Simulation summary

compound  symmetry  system  theory  remark  result
acid–base equilibrium [Ni(C₃H₄N₂)(H₂O)₅]²⁺ ⇌ H⁺ + [Ni(C₃H₄N₂)(OH)(H₂O)₄]⁺ in aqueous medium  -  ligand, in any protonation state: imidazole  ωB97M-V/C-PCM//B3LYP-D4 with no outer waters and a literature proton hydration energy  the same calculation in ωB97M-V/SMD missed its lab check  negative base-10 logarithm of the acid dissociation constant at 25 °C 10.0
bare RuAl(110) surface  -  C atom (bonded to 3 H and N; one of 2 alike) of intact adsorbed HNMe2, surface coverage 1.00 nm⁻²  PBEsol ΔSCF on r²SCAN+rVV10 geometries  its lab check passed, but had no case like this  C 1s BE (vs. E_F, one-point calibration to experiment) 285.74 eV
the reaction SiN(C(CH3)(NCH3))(CH3)* → Me-amd* + Si* on Ru(10-11)  -  Me-amd: N,N'-dimethylacetamidinate  harmonic transition-state theory on RPBE//rev-vdW-DF2  -  log10 of the rate constant of the forward reaction in s⁻¹ at 200 °C 9.3; log10 of the rate constant of the forward reaction in s⁻¹ at 300 °C 10.1; log10 of the rate constant of the forward reaction in s⁻¹ at 400 °C 10.7; log10 of the site-normalized backward rate constant in s⁻¹ at unit coverages, 300 °C 6.5
clean W(110) surface  -  S atom (bonded to H and C, and to 2 W of the surface) of intact adsorbed HexSH, surface coverage 0.88 nm⁻²  r²SCAN ΔSCF on r²SCAN+rVV10 geometries  its lab check passed, but had no case like this; at best metastable, as a reacted form is lower  S 2p3/2 BE (vs. E_F, one-point calibration to experiment) 164.10 eV
indium zinc oxide (amorphous, 1 In per 5 Zn)  -  Zn atom (with a share of the trapped electrons; neighbours O at 1.96 and 1.96 Å; nearest metal Zn at 2.47 Å; 1.36 Å from the defect) at an O vacancy (charge 0; the missing O was bonded to 4 Zn; nearest metals Zn at 1.4 Å, Zn at 1.7 Å, Zn at 2.1 Å, Zn at 2.5 Å and Zn at 3.6 Å)  HSE06 ΔSCF on r²SCAN geometries  not checked against measurements; a learned potential made the glass  ΔE_B(Zn 2p) with respect to the pristine-film Zn average 0.73 eV
gas-phase reaction SbEtCl2 → SbCl2 + Et  -  -  ωB97M(2)//PBE0-D3(BJ)  -  BDE_298 243.7 kJ/mol
clean Mo(110) surface  -  C atom (in C2H6In; bonded to 3 H and In) of the adsorbed product of the step InMe3 → InMe2* + Me*, surface coverage 0.89 nm⁻²  RPBE ΔSCF on r²SCAN+rVV10 geometries  not checked against measurements; the product may have lower forms; a charge-transfer final state, so the main line may lie higher  C 1s binding energy shift with respect to C bound to 3 H and one In in gaseous trimethylindium after addition of the adsorbate-free substrate's work function -1.14 eV
one Ga atom on free-standing pristine monolayer 1H-MoSe2  -  at the transition state for passing through  r²SCAN+rVV10  -  deformation energy, E_def, of the 2D sheet 5.43 eV
β-silicon carbide  -  vacancy on the C sublattice paired with a vacancy on the C sublattice (VC–VC), lowest-energy configuration for each charge state  DD-r²SCAN  not checked against measurements  relaxation volume for q = +2, E_F at the VBM -2.2 Å^3; ΔV_rel (q = +2, E_F = E_C) -2.8 Å^3; lower bound over defect orientations of the formation energy change per unit tensile biaxial strain in the (001) plane, charge +2, Fermi level at VBM 11 meV/%; upper bound over defect orientations of the formation energy change per unit tensile biaxial strain in the (001) plane, charge +2, Fermi level at VBM 106 meV/%; rate of change of the formation energy with uniaxial-stress tensile strain along [110], q = +2, Fermi energy at the valence band edge, lowest value over orientations -122 meV/%; max. dE_f/dε over orientations (uniaxial stress ∥ [110], tensile ε > 0, q = +2, E_F = E_VBM) 134 meV/%
wurtzite AlN with Ga on 8.33% of the cation sites and Y on 8.33% of the cation sites  -  stress-free, one quasi-random Al40Ga4Y4N48 cell, single domain  r²SCAN+rVV10  this method missed its lab check  d33 6.5 pm/V; d31 -2.7 pm/V; d15 -3.7 pm/V; d33,f (clamped film, along c) 4.67 pm/V
monoclinic hafnium oxide  -  substitutional F on the O site paired with substitutional F on the O site (FO–FO), charge -1, spin 1/2, on the O site with 3 Hf at a mean 2.08 Å and the O site with 3 Hf at a mean 2.08 Å, about C1 symmetry, nucleus: Hf with 5 O at 2.05 to 2.60 Å and 1 F at 2.23 Å, with the most spin  r²SCAN on HSE06 geometries  hardly checked against measurements for such a metal; the orbital term is left out, and may be large; the isotropic part lacks core polarization  isotropic component of the ¹⁷⁷Hf hyperfine tensor 148 MHz; ¹⁷⁷Hf anisotropic hyperfine parameter b (A∥ = a + 2b) -5.02 MHz
gaseous Ru(tBu-dad)  -  name: (1,4-di-tert-butyl-1,4-diazabutadiene)ruthenium  ωB97M-V//ωB97X-D3(BJ)  -  ruthenium 4d content of the orbital containing the added electron in the relaxed negative ion 84 %; carbon 2p content of the orbital containing the added electron in the relaxed negative ion 7 %; ruthenium 5s content of the orbital containing the added electron in the relaxed negative ion 4 %; nitrogen 2p content of the orbital containing the added electron in the relaxed negative ion 4 %; root-mean-square orbital radius r_rms of the excess electron (relaxed anion) 1.4 angstrom
CH2NH adsorbed on Pt(111)  -  -  detailed balance with unit sticking on rev-vdW-DF2  this method missed its lab check on binding energies  log10 of the rate constant for desorption in s⁻¹ at 200 °C 2.3; log10 of the rate constant for desorption in s⁻¹ at 300 °C 5.1; log10 of the rate constant for desorption in s⁻¹ at 400 °C 7.0
(1̄11) crystal plane of beta-phase ZrF₄, as a surface  -  reaction Zr(HCOO)* + 3 F* → Zr vacancy + ZrF3(HCOO)(g) at a top Zr atom (originally bonded to 6 F), simulation cell with a 1.80 nm² cross-section parallel to the surface  rev-vdW-DF2//r²SCAN+rVV10  not checked against measurements  desorption energy (E_des) of the etch product 2.11 eV
titanium trialuminide  I4/mmm, tetragonal  substitutional Au on the Al site (AuAl), energetically preferred site among the inequivalent ones  PBEsol on r²SCAN geometries  not checked against measurements  dissolution energy of Au with elemental bulk Au and Al as reference states 0.01 eV
the product complex of the gas-phase abstraction Nb(CH3)3Cl2 + SiH3 → Nb(CH3)3Cl + SiH3Cl  -  doublet  ωB97X-D3(BJ)  -  spin density summed over the first reactant's atoms 0.89